Calculated properties

r2SCAN predicts that a Fe-for-In substitution (FeIn) in ordered In0.25Al0.75P [P-43m] (alloy with ordered site occupancies) has a closest iron–phosphorus distance, charge state 0 of 2.36 angstrom, an off-centre displacement of the Fe atom at charge 0 of 0.01 angstrom, a closest iron–phosphorus distance, charge state -1 of 2.36 angstrom and an off-centre displacement of the Fe atom at charge -1 of 0.00 angstrom.